Calculated properties

hexagonal GaN, tungsten atom occupying a gallium lattice site, charge +1, spin 1, about C3v symmetry, nucleus: Ga with 4 N at 1.93 to 1.98 Å, 3.24 Å from the atom with the most spin, mean of 6 alike
functional: r2SCAN on HSE06 geometries
remark: the isotropic part lacks core polarization; in a test radical the isotropic part was over 25% off the all-electron value
isotropic hyperfine parameter a(⁶⁹Ga): 66.3 MHz
⁶⁹Ga anisotropic hyperfine parameter b (A∥ = a + 2b): 2.79 MHz

Al-O bond breaking by H2O2(aq), without O-O scission, in Al2O3 modeled as an AlCl2(H2O)-OAl(OH)2(H2O) cluster, explicit solvation by 3 further H2O, 1 mol dm⁻³ etchant, mechanism in which the metal first coordinates the new ligand
functional: B3LYP-D4/C-PCM
remark: this method missed its lab check; the metal has fewer neighbors than in many solids, so may react far more easily than its film; the metal may hold too few waters; ωB97M-V's barriers on metals are below measured ones; forms with a further bridge, which can be much lower, were left out
Gibbs free energy increase at 25 °C between the two points that define the ωB97M-V barrier: 57.9 kJ/mol

amorphous InGaO_x (In/Ga = 3/1), O atom (bonded to 3 In; 2.93 Å from the defect) at an O vacancy holding two H (charge +2; as one H on metal and a hydroxyl; the missing O was bonded to 3 In and 1 Ga; nearest metals In at 2.1 Å, Ga at 2.2 Å, In at 2.2 Å, In at 2.5 Å and In at 3.4 Å)
functional: DFT (r2SCAN)
remark: such values missed their lab check; a learned potential made the glass
¹⁷O quadrupole coupling C_Q (eQV_zz/h): 5.39 MHz
electric field gradient asymmetry parameter: 0.25

gas-phase proton-transfer reaction In(CH3)2(NH2) + NH3 → In(CH3)(NH2)2 + CH4
functional: r2SCAN-D4//ωB97X-D3(BJ)
ΔH_rxn at 298 K: -33.4 kJ/mol

clean Rh(111) surface, surface Rh atom (bonded to 9 Rh, and to O of the adsorbate; 0.1 Å above the adsorbate-free surface's top heavy atom; one of 3 alike) beside intact adsorbed Ti(OMe)4, adsorbate coverage of 1.01 per nm²
functional: r2SCAN+rVV10
lower end of the Rh–Rh bond-length range: 2.67 Å
upper end of the Rh–Rh bond-length range: 2.73 Å
bond length between surface Rh and adsorbate O: 2.11 Å

hydroxylated cubic bixbyite Y2O3(111) (3.1 bridging OH/nm²), O atom (in C2H3O2; bonded to C, and to Y of the surface) of reacted acetic acid (split into C2H3O2 (on Y) and H (on O)), adsorbate coverage of 0.52 per nm²
functional: HSE06 ΔSCF on r2SCAN+rVV10 geometries
remark: not checked against measurements; other products may be lower
O 1s XPS chemical shift referenced to the O atom bonded to C in the free AcOH molecule: -2.18 eV

cubic In2O3, molybdenum atom occupying an indium lattice site neighboring a nitrogen atom occupying an oxygen lattice site, charge +1, spin 1/2, on the In site with 6 O at a mean 2.19 Å, about C1 symmetry, nucleus: In with 5 O at 2.16 to 2.19 Å and 1 N at 2.40 Å, 3.31 Å from the atom with the most spin
functional: hybrid DFT (HSE06)
remark: the isotropic part lacks core polarization
principal ¹¹⁵In hyperfine coupling constant of smallest magnitude: 43.0 MHz
¹¹⁵In A-tensor principal component (middle in magnitude): 44.8 MHz
A(¹¹⁵In) principal value (largest in magnitude): 45.9 MHz

Al(CH3)F2 on the Al/Ru-terminated (110) surface of RuAl
functional: rev-vdW-DF2
shortest adsorbate-to-substrate Al–Ru bond distance: 2.48 Å
shortest Al-Al bond length at the adsorbate/surface interface: 2.72 Å
shortest adsorbate-to-substrate C–Ru bond distance: 2.33 Å
shortest adsorbate-to-substrate F–Al bond distance: 1.99 Å
length of the Al–C bond in the adsorbed state: 2.16 Å
max. C-H bond length (adsorbate): 1.11 Å

the aqueous oxidation of the Si-Ge bond of Si(OH)3-Ge(SiH3)3 (a cluster model of SiGe) by HO2⁻, 3 further explicit waters, etchant at 1 mol/L, an alternative to the lowest path found, multistep oxidation
functional: ωB97M-V/SMD//B3LYP-D4
remark: this method missed its lab check; ωB97M-V's barriers for Ge and SiGe are far above those from measured etch rates
effective activation Gibbs energy at 25 °C (maximum rise above the lowest preceding minimum, reactants included): 58.9 kJ/mol

amorphous InZnO_x (In/Zn = 2/1), O atom (bonded to 2 In and 2 Zn; 2.76 Å from the defect) at interstitial H (charge -1; as H on metal; nearest metals Zn at 1.7 Å, In at 2.0 Å, Zn at 2.5 Å, In at 3.1 Å and In at 3.3 Å)
functional: HSE06 on r2SCAN geometries
remark: such values missed their lab check; a learned potential made the glass; usually not the lowest form at this charge; includes a lasting rearrangement of the glass
¹⁷O quadrupole coupling C_Q (eQV_zz/h): -2.27 MHz

HfSiO4 (space group I41/amd), Re on Hf's site
functional: G0W0 from r2SCAN + r2SCAN relaxation energies
remark: spin-orbit coupling matters here, and is left out; less sure for a partly filled d or f shell; the host's gap may be too narrow; not converged with the cell's size; not checked against measurements
transition level ε(3+/2+) measured from the VBM: 1.17 eV

gaseous Ir(allyl), name: (allyl)iridium
functional: binary-encounter-Bethe (BEB) theory on G0W0 levels//ωB97X-D3(BJ)
remark: not checked against measurements
maximum total electron-impact ionization cross section: 18.2 Å²
E(σ_max) for electron-impact ionization: 65 eV

Si2N2O (space group No. 36), fluorine atom occupying an oxygen lattice site neighboring an oxygen-on-nitrogen antisite defect, charge +1, spin 1/2, about C1 symmetry, nucleus: N with 3 Si at 1.71 to 1.75 Å, 1.71 Å from the atom with the most spin
functional: DD-PBE0 on HSE06 geometries
remark: this charge is never the stable one
isotropic part of the nitrogen-14 hyperfine tensor: 20.9 MHz
¹⁴N anisotropic hyperfine constant b (A∥ = a + 2b): 2.82 MHz
¹⁴N quadrupole coupling constant e²qQ/h: -2.17 MHz
site spin magnetisation (Voronoi-cell integration): 0.053 electrons

corundum (Al2O3), tantalum atom occupying an aluminum lattice site, charge -3, spin 1/2, about C1 symmetry, nucleus: Al with 3 O at 1.83 to 1.93 Å, 2.54 Å from the atom with the most spin
functional: PBEsol on HSE06 geometries
remark: this charge is never the stable one
²⁷Al C_Q: 10.5 MHz
site spin magnetisation (Voronoi-cell integration): 0.011 electrons

fluorinated monoclinic HfO2(-111), with 18.3 F per nm², C atom (bonded to H, N and 2 C; one of 2 alike) of intact adsorbed SiH3(NiPr2), coverage 0.76 per nm²
functional: PBEsol ΔSCF on r2SCAN+rVV10 geometries
remark: not checked against measurements; the surface is metastable, as it has a lower form; a bond of the surface opens
core-level C 1s binding-energy shift (relative to C bonded to H, N and 2 C in gaseous SiH3(NiPr2)): -0.01 eV

AlI3 adsorbed on the N(CH3)2-precovered Al-terminated Al3Ti(110) surface (3.6 N(CH3)2/nm²), 1.4 nm² of surface per periodic cell
functional: rev-vdW-DF2
remark: this method missed its lab check on clean surfaces; the layer rearranges into a higher form than its reference, and a lower one may exist; an adsorbed state may be short-lived; it may split as it lands
ΔE_ads relative to the clean surface (positive = weaker adsorption): 0.97 eV